Simulation summary

| formula | theory | remark | energy change on dissociation at 0 K [eV] |
|---|---|---|---|
| gas-phase dissociation Ta(NtBu)Br⁺ → TaBr + NtBu⁺ (rearranged) | ωB97M-V//ωB97X-D3(BJ) | not checked against measurements; includes a large, rough spin-orbit shift; a ground state's spin is unsure | 4.89 |